When an In atom (bonded to 6 O; 2.70 Å from the defect) at interstitial H (charge -1; as a hydroxyl; nearest metals Zn at 2.3 Å, Ga at 2.6 Å, In at 2.7 Å, In at 2.7 Å and In at 2.8 Å) in amorphous In-Ga-Zn oxide (In:Ga:Zn = 1:2:1) is calculated with HSE06 on r2SCAN geometries (remark: such values missed their lab check, which had only other elements; a learned potential made the glass; metals trap two of the electrons, and in HSE06 such forms are almost never as stable as charge +1; includes a lasting rearrangement of the glass), the ¹¹⁵In nuclear quadrupole coupling constant (C_Q) is 232 MHz.

We ran DFT (r2SCAN) on Bi migration by the vacancy mechanism in TiSi2 [Fddd] (on Si's site, paired with a vacancy of Si, axes a < b < c) and found that its QTAIM charge of Bi in the ground-state configuration is -0.40 e, its m_Bi, lowest-energy state is 0 μB, its relaxation volume in the lowest-energy state is 12.4 Å³, its closest Bi-Ti contact in the lowest-energy structure is 2.62 angstrom and its closest Bi-Si contact in the lowest-energy structure is 2.79 angstrom.

When a Nb-on-Si substitution in 4H-SiC (neutral defect with 1 unpaired electron, at the Si k site of the 4H polytype, orientationally averaged) is calculated with r2SCAN + T-matrix and Boltzmann transport (remark: this method missed its lab check; leaves out scattering by the defect's spin or reorientation; rough, as it's largely extrapolated to long waves; rough, as its electronic state depends on the k-points; the force constants are rough), the phonon heat conductivity for 1 × 10²¹ defects per cubic centimeter at 300 K is 54.6 W m-1 K-1.

When interstitial H near the interface of HfO2/SiO2 on Si0.5Ge0.5(001) strained to Si (1.3 Å into the amorphous SiO2 from interface 1, the upper (001) face of Si0.5Ge0.5 against SiO2, bonded to 1 Si at charge +1, bonded to 1 Si at charge -1) is calculated with hybrid DFT (HSE06) (remark: one site in one model; shallow levels aren't counted), the equilibrium defect charge state across the full band gap of Si₀.₅Ge₀.₅ is -1 e.

We ran TASK on extra O atom at an interstitial site near the amorphous Al₂O₃/amorphous In₃GaZn₂O₈ interface (depth 2.9 Å in a-Al₂O₃ from interface 2, q = +2: 2 Al and 1 In neighbours, q = -2: 2 Al and 1 Zn neighbours) (remark: one site in one model; includes a wider rearrangement of the stack; the defect moves or rebonds away from this site; not converged with the cell's size; its depth differs with its charge; the same calculation in HSE06 missed its lab check) and found that its Hubbard U of the defect level, U_eff, with q = -1 as the middle charge state is -0.84 eV.

When antipolar orthorhombic (Pbca) ZrO₂ co-doped with 12.5 cat.% Sc and 6.25 cat.% W (zero stress, one Zr₂₆Sc₄W₂O₆₄ special quasirandom structure (SQS)) is calculated with DFT (LDA) (remark: not checked against measurements), the relative energy (polar Pca2_1 phase = 0) is -9.8 meV per formula unit.

We ran HSE06 on r2SCAN geometries on an H atom (of a hydroxyl; nearest O at 0.982 and 1.86 Å; its O has Ga at 1.88 Å (which has 4 O), Ga at 1.96 Å (5 O)) at interstitial H (charge +1; as a hydroxyl; nearest metals Ga at 2.5 Å, Ga at 2.5 Å, Ga at 2.7 Å, Ga at 2.9 Å and Ga at 3.1 Å) in amorphous Ga₂O₃ (remark: such values missed their lab check, which had only other elements; a learned potential made the glass) and found that its nuclear quadrupole coupling constant C_Q of ²H is 0.239 MHz and its electric field gradient asymmetry parameter is 0.12.

We ran DFT (r2SCAN) on Mg at the Σ13 (31-40)[0001] symmetric tilt grain boundary in hcp Ru (most stable site, one solute atom per 0.83 nm²) and found that its nearest Ru neighbor distance of the Mg solute is 2.69 angstrom, its net Bader charge of the Mg solute is 1.61 e and its site volume of the Mg solute from Voronoi tessellation is 16.6 Å³.

When a Ga atom (bonded to 4 O; 3.23 Å from the defect) at interstitial H (charge +1; as a hydroxyl; nearest metals Ga at 2.5 Å, Zn at 2.6 Å, Ga at 3.2 Å, Zn at 3.3 Å and Ga at 3.3 Å) in Ga-Zn-O in the amorphous phase (Ga:Zn at. ratio 2:1) is calculated with DFT (r2SCAN) (remark: not checked against measurements; a learned potential made the glass; includes a lasting rearrangement of the glass; without the cell's charged background, about 0.2 eV higher per unit of positive charge; with the core hole its sign may differ), the initial-state Ga 1s core-level binding energy shift relative to the Ga average in the defect-free film is -0.34 eV and the defect-induced initial-state shift in the Ga 1s binding energy of the same atom is 0.16 eV.

We ran r2SCAN+rVV10//rev-vdW-DF2 on the reaction Ni(acac)2(g) → Ni(s) + 5/2 C2H4(g) + 4 CO(g) + CH4(g) (acac: acetylacetonate) (remark: this method missed its lab check, putting depositions too far uphill) and found that its reaction energy without zero-point or thermal corrections is 6.41 eV, its reaction Gibbs energy at 200 °C with all gaseous species at partial pressures of 1 bar is 0.95 eV, its reaction Gibbs energy at 300 °C with all gaseous species at partial pressures of 1 bar is -0.07 eV and its reaction Gibbs energy at 400 °C with all gaseous species at partial pressures of 1 bar is -1.07 eV.

When HF-mediated Si–O bond scission in the SiGe model cluster SiH(GeH₃)₂-OH in water (with 3 extra explicit water molecules and 1 M etchant, via an associative route) is calculated with ωB97M-V/SMD//B3LYP-D4 (remark: this method missed its lab check; the change with temperature is unreliable), the Gibbs free energy barrier at 80 °C (largest rise from the reactants or any preceding minimum) is 68.5 kJ mol⁻¹ and the per-bond log10 TST rate (rate in s⁻¹) for 1 M etchant at T = 80 °C is 2.7.

When a recoiling Al atom in AlSb [F-43m] (bonded to 4 Sb, 144-atom cell at 0 K, kicked about 3° off [111], 3° from pointing at a bonded neighbour, on a line that passes 0.1 Å from the Sb atom 2.7 Å ahead, one trajectory after a recoil of 13.1 eV) is calculated with PBEsol on r2SCAN geometries (remark: not checked against measurements), the highest potential energy of any trajectory frame, referenced to the ideal crystal is 10.91 eV.

We ran r2SCAN with HSE06 band edges on the W interstitial in cubic La₂O₃ (atoms exchanged with reservoirs of the pure elements) (remark: a lower state may be missing; not checked against measurements) and found that its formation energy (E_F = E_g/2) is 2.65 eV and its preferred defect charge q with the electron chemical potential at mid-gap is 3 e.

When the O self-interstitial complexed with a Ge-on-Al substitution in α-Al₂O₃ (most stable geometry for each charge state) is calculated with hybrid DFT (HSE06) (remark: not checked against measurements), the (3-/1-) level relative to the valence band maximum is 6.06 eV, the linear pressure coefficient of ε(-1/-3) − E_VBM is 45 meV/GPa and the pressure coefficient of E_C − ε(-1/-3) is 6 meV/GPa.

We ran ωB97M-V/SMD//B3LYP-D4 on the TS for cleavage of the Ti-O bond of the TiO₂ cluster model Ti(OH)₃-OTi(OH)₃ by acid hydrolysis with aqueous H₃O⁺ (no further explicit waters, etchant at 1 mol/L, hydrolysis; at this point: Ti-O breaks and H transfer) and found that its Ti-O Wiberg bond order (bond to the leaving group) is 0.05, its IAO-derived charge of the titanium center is 1.55 e and its IAO charge q(O) of the leaving atom is -0.72 e.

We ran r2SCAN with HSE06 band edges on Re on Zn's site in zinc-blende ZnSe [F-43m] (remark: spin-orbit coupling matters here, and is left out; less sure for a partly filled d or f shell; a charge may not be stable; an unsure finite-size correction; the host's gap may be too narrow) and found that its (2+/3+) level relative to the valence band maximum is 0.12 eV and its (2+/3+) level's depth below the conduction band minimum is 2.30 eV.